Simulation summary

Co2GeSi (Pmn21) by GGA-PBEsol → density 7.590 g/cm³, mean distance to the nearest neighbour 2.285 Å, lattice constant a 2.961 Å, lattice constant b 5.386 Å, lattice constant c 5.997 Å, mean distance from the Co site to its 10 nearest neighbours 2.516 Å
monoclinic AgCrO₂ (silver chromite) (No. 12), +1.5% (010) biaxial strain by GGA-PBEsol → lattice constant a 5.058 Å, lattice constant b 2.934 Å, lattice constant c 6.528 Å, density 6.783 g/cm³, mean distance to the nearest neighbour 2.015 Å, shortest distance from Cr to its first shell of neighbours 1.976 Å [lab value: unstrained AgCrO2 (delafossite type, R-3m): density = 6.63 g/cm³]